RPBE gives a neutral vacancy on the tellurium sublattice (next to 3 Bi) in a sheet of Bi₃SbSe₃Te₃ (20-atom supercell) (remark: doubtful) an electron affinity of 4.50 eV.
HSE06@PBE gives Cd substituting for Zn (next to 3 S and 1 Se) in Zn2SSe (space group R3m) (1 in 14) a theoretical widest gap near the Fermi level of 2.534 eV and a theoretical gap between filled and empty levels of 2.534 eV.